Calculated properties

compound & space group & case & theory & remark & result \\
\hline
amorphous multicomponent oxide with In, Ga and Zn cations in a mole ratio of 3:1:2 & - & O atom (of those within 4 Å) whose 1s level changes most at an O vacancy (charge +2) & LAK on r2SCAN geometries & such values missed their lab check; a learned potential made the glass; some sites aren't minima in HSE06; some sites include a lasting rearrangement of the glass & size of the quadrupole coupling C_Q of ¹⁷O (mean over 29 sites) 3.27 MHz; size of the quadrupole coupling C_Q of ¹⁷O (lowest of 29 sites) 1.03 MHz; size of the quadrupole coupling C_Q of ¹⁷O (highest of 29 sites) 5.76 MHz; scatter (1σ) of the size of the quadrupole coupling C_Q of ¹⁷O (over 29 sites) 1.12 MHz; size of the quadrupole coupling C_Q of ¹⁷O (mean over the 6 sites where it's bonded to 2 In, 1 Ga and 1 Zn) 3.09 MHz; size of the quadrupole coupling C_Q of ¹⁷O (mean over the 5 sites where it's bonded to 2 In and 2 Zn) 2.26 MHz \\
an isolated pair of neutral Lu and Re atoms & - & lowest electronic state found, positive if the Re end is positive & scalar-relativistic r2SCAN & - & dipole moment (1.5 Å apart) -1.45 D; dipole moment (1.6 Å apart) -2.00 D; dipole moment (1.8 Å apart) -3.10 D; dipole moment (2 Å apart) -2.26 D; dipole moment (2.2 Å apart) -1.38 D \\
the reaction Ta((CH3)3CN)(HN(CH3)2)(N(CH3)2)2(NH2)* → Ta((CH3)3CN)(N(CH3)2)2(NH2)* + HN(CH3)2* on N-terminated ε-TaN(10-11) & - & - & r2SCAN+rVV10//rev-vdW-DF2 & this method puts whole depositions too far uphill & reaction energy (each species adsorbed separately) -2.27 eV \\
an extra Y atom in organosilicate glass (SiCOH) with one methyl group to each Si & - & charge +1, Fermi level at mid-gap, mean over cells' lowest sites & HSE06 on r2SCAN geometries & not checked against measurements; the glass is a bond-switching model & solution energy (against a free Y atom) -4.65 eV \\
hexagonal La₂O₃ & P3̄m1 & F-for-O substitution adjacent to a Zr-for-La substitution, charge +1, spin 1/2, on the O site with 6 La at a mean 2.73 Å, about C1 symmetry, nucleus: O with 1 Zr at 2.14 Å and 3 La at 2.31 to 2.37 Å, 2.14 Å from the atom with the most spin & HSE06 & the sign means little, as η is near 1 & quadrupole coupling eQVzz/h of ¹⁷O 1.15 MHz; field-gradient asymmetry η 0.99 \\
amorphous multicomponent oxide with In, Ga and Zn cations in a mole ratio of 1:4:1 & - & 13 O atoms (those within 4 Å of the defect) at interstitial H (charge -1; as H on metal; nearest metals Ga at 1.6 Å, Zn at 1.8 Å, Ga at 2.8 Å, Ga at 2.9 Å and Ga at 3.0 Å) & r2SCAN & not checked against measurements; a learned potential made the glass; usually not the lowest form at this charge; without the cell's charged background, about 0.2 eV higher per unit of positive charge & mean initial-state O 1s binding-energy shift (relative to the same atoms without the defect) -0.25 eV \\
amorphous In-Ga-O with In:Ga = 2:1 & - & Ga atom (bonded to 6 O; 3.73 Å from the defect) at an O vacancy (charge +2; the missing O was bonded to 4 In; nearest metals In at 2.2 Å, In at 2.4 Å, In at 2.6 Å, In at 2.7 Å and In at 3.5 Å) & LAK on r2SCAN geometries & such values missed their lab check; a learned potential made the glass & quadrupole coupling C_Q of ⁷¹Ga 11.9 MHz \\
AuAl₂ & Fm3̄m & vacancy-assisted Ru migration, substituting for Al, as a complex with a vacant Al site & r2SCAN & not checked against measurements; an upper bound; activation energies built on it missed their lab check & migration barrier (in all three dimensions) 2.55 eV; top of the highest hop in which the guest moves (above the lowest guest-vacancy pair) 2.10 eV \\
monoclinic ZrO₂ & P2₁/c & Pt-for-Zr substitution, charge +1, spin 1/2, about C1 symmetry, nucleus: O with 1 Pt at 1.93 Å and 2 Zr at 2.34 to 2.38 Å, with the most spin & HSE06 & - & isotropic ¹⁷O hyperfine coupling a -49.4 MHz; axial ¹⁷O hyperfine coupling b (A∥ = a + 2b) -97.1 MHz; quadrupole coupling eQVzz/h of ¹⁷O 9.87 MHz; field-gradient asymmetry η 0.53; net spin on the atom (in its Voronoi cell) 0.631 electrons; net s spin on the atom (in its PAW sphere) 0.011 electrons \\
4H-SiC & P6₃mc & B-for-C substitution adjacent to a Cl-for-C substitution, 4H polytype, charge state +2, first C site: 4 Si neighbours at 1.88–1.90 Å, second C site: 4 Si neighbours at 1.89 Å & r2SCAN & such values missed their lab check; the frozen core may make Si's shifts 10 to 20% too large & initial-state Si 2p binding-energy shift from the perfect crystal (one atom 1.4 Å from the defect's centre) 0.82 eV; initial-state Si 2p binding-energy shift from the perfect crystal (mean over 2 atoms 2.5 Å from the defect's centre) 0.05 eV; initial-state Si 2p binding-energy shift from the perfect crystal (mean over 2 atoms 2.7 Å from the defect's centre) 1.65 eV; initial-state Si 2p binding-energy shift from the perfect crystal (one atom 3.3 Å from the defect's centre) 0.08 eV; initial-state Si 2p binding-energy shift from the perfect crystal (one atom 3.7 Å from the defect's centre) 1.64 eV; initial-state Si 2p binding-energy shift from the perfect crystal (one atom 4.5 Å from the defect's centre) 0.44 eV \\
amorphous In-Ga-Zn oxide (In:Ga:Zn = 2:3:1) & - & O atom (bonded to 3 Ga at 1.85 to 1.94 Å), defect-free, quenched sample 8 & r2SCAN & such values missed their lab check; a learned potential made the glass & quadrupole coupling C_Q of ¹⁷O 4.07 MHz; field-gradient asymmetry η 0.72 \\
gaseous Ir(acac)(cod) & - & name: (acetylacetonato)(1,5-cyclooctadiene)iridium & G0W0@ωB97X-D3(BJ)//ωB97X-D3(BJ) & not checked against measurements & binding energy of occupied level 31 (counted from the highest, with levels of like energy grouped) 21.1 eV; binding energy of occupied level 32 (counted from the highest, with levels of like energy grouped) 21.8 eV; binding energy of occupied level 33 (counted from the highest, with levels of like energy grouped) 22.6 eV; binding energy of occupied level 34 (counted from the highest, with levels of like energy grouped) 24.0 eV; binding energy of occupied level 35 (counted from the highest, with levels of like energy grouped) 24.6 eV; binding energy of occupied level 36 (counted from the highest, with levels of like energy grouped) 25.6 eV \\
bilayer of GaSe-type Ga2SSe (S-Ga-Ga-Se from the bottom) midway between AbbA BaaB and AbbA CbbC stacking & - & stacking written from the bottom layer up, anion sites capitalized & optB86b-vdW & not checked against measurements & electrostatic potential step (vacuum above minus below) 503.3 mV \\
amorphous HfO₂/amorphous In₂O₃ heterostructure & - & In atom (bonded to 5 O at 2.08 to 2.31 Å and 1 S at 2.69 Å; bonded to the added S; 1.1 Å into the amorphous HfO2 from the interface) at an O vacancy with added S (charge +2; 2.6 Å into the amorphous HfO2 from the interface) in a stack & HSE06 ΔSCF & atoms' shifts narrowly missed their lab check; one small model of the interface; includes a wider rearrangement of the stack & core-level In 3d binding-energy shift (relative to the same atom without the defect) 0.21 eV \\
gaseous IrCp(CO)(PF3) & - & name: carbonyl(cyclopentadienyl)(trifluorophosphine)iridium & G0W0@ωB97X-D3(BJ)//ωB97X-D3(BJ) & not checked against measurements & binding energy of occupied level 7 (counted from the highest, with levels of like energy grouped) 13.2 eV; binding energy of occupied level 8 (counted from the highest, with levels of like energy grouped) 13.8 eV; binding energy of occupied level 9 (counted from the highest, with levels of like energy grouped) 14.1 eV; binding energy of occupied level 10 (counted from the highest, with levels of like energy grouped) 14.8 eV; binding energy of occupied level 11 (counted from the highest, with levels of like energy grouped) 15.1 eV; binding energy of occupied level 12 (counted from the highest, with levels of like energy grouped) 15.1 eV \\
Hf(NH₂)(HF)F₂ on the Hf/N-terminated (100) surface of HfN & - & - & rev-vdW-DF2 & some starts fell apart, so it may be short-lived & net Bader charge on the adsorbate -0.51 e; work function change on adsorption (one adsorbate per 1.03 nm²) 0.02 eV; highest harmonic wavenumber of the adsorbate 3409 cm-1 \\